DFT results

1. CoFe₂Mn in Pmm2: GGA-PBEsol magnetic moment 1.90 μB per atom